Q: What does r2SCAN with HSE06's shift give for a-Hf-Si-Al-O (cation ratio Hf:Si:Al = 40:34:26) (remark: a learned potential made the glass)?
A: The computed E_Tauc is 5.98 eV and the index of refraction at 633 nm is 1.772.

Q: What does r2SCAN with HSE06's shift give for a-Al-Hf-Sc-Ta-O (cation ratio Al:Hf:Sc:Ta = 43:41:11:5) (remark: a learned potential made the glass)?
A: The computed E_Tauc is 5.27 eV and the index of refraction at 633 nm is 1.955.

Q: What does r2SCAN with HSE06's shift give for a-Si-Sr-B-Al-O (cation ratio Si:Sr:B:Al = 33:29:21:17) (remark: a learned potential made the glass)?
A: The computed E_Tauc is 6.38 eV and the index of refraction at 633 nm is 1.600.

Q: What does r2SCAN with HSE06's shift give for amorphous Hf54Zr20Y15Si11 oxynitride with 35% N (remark: a learned potential made the glass)?
A: The computed E_Tauc is 3.48 eV and the index of refraction at 633 nm is 2.304.

Q: What does r2SCAN with HSE06's shift give for amorphous Sn10Se90 (remark: a learned potential made the glass; this method failed a lab check: Tauc gap, between like materials)?
A: The computed E_Tauc is 1.32 eV.

Q: What does r2SCAN with HSE06's shift give for a-Si37.5O37.5N25 (remark: a learned potential made the glass)?
A: The computed E_Tauc is 5.34 eV and the index of refraction at 633 nm is 1.724.

Task: estimate the r2SCAN with HSE06's shift result for amorphous Si69Al16Ca15 oxide (remark: a learned potential made the glass).
Answer: computed E_Tauc 6.86 eV and index of refraction at 633 nm 1.525

Q: What does r2SCAN with HSE06's shift give for a-Hf-Al-Zr-O (cation ratio Hf:Al:Zr = 36:33:31) (remark: a learned potential made the glass)?
A: The computed E_Tauc is 5.37 eV and the index of refraction at 633 nm is 2.030.

Q: What does r2SCAN with HSE06's shift give for a-Al-Si-O (cation ratio Al:Si = 69:31) (remark: a learned potential made the glass)?
A: The computed E_Tauc is 6.00 eV and the index of refraction at 633 nm is 1.622.

Q: What does r2SCAN with HSE06's shift give for a-Ta-Al-Zr-O (cation ratio Ta:Al:Zr = 65:27:8) (remark: a learned potential made the glass)?
A: The computed E_Tauc is 4.82 eV and the index of refraction at 633 nm is 1.973.

Task: estimate the r2SCAN with HSE06's shift result for a-Si-B-P-O (cation ratio Si:B:P = 67:28:5) (remark: a learned potential made the glass).
Answer: computed E_Tauc 8.09 eV and index of refraction at 633 nm 1.467

Task: estimate the r2SCAN with HSE06's shift result for a-Hf-Ti-Al-O (cation ratio Hf:Ti:Al = 39:38:23) (remark: a learned potential made the glass).
Answer: computed E_Tauc 4.19 eV and index of refraction at 633 nm 2.128

Q: What does r2SCAN with HSE06's shift give for amorphous W-doped HfO2 (16 cation % W) (remark: a learned potential made the glass)?
A: The computed E_Tauc is 4.42 eV and the index of refraction at 633 nm is 2.052.

Task: estimate the r2SCAN with HSE06's shift result for amorphous Al52B48 oxynitride with 24% N (remark: a learned potential made the glass).
Answer: computed E_Tauc 5.42 eV and index of refraction at 633 nm 1.705

Task: estimate the r2SCAN with HSE06's shift result for a-(Ti0.54Hf0.24Zr0.17Si0.05)O2 (remark: a learned potential made the glass).
Answer: computed E_Tauc 4.30 eV and index of refraction at 633 nm 2.239

Task: estimate the r2SCAN with HSE06's shift result for a-Zr-Hf-La-O (cation ratio Zr:Hf:La = 37:35:28) (remark: a learned potential made the glass).
Answer: computed E_Tauc 5.21 eV and index of refraction at 633 nm 2.101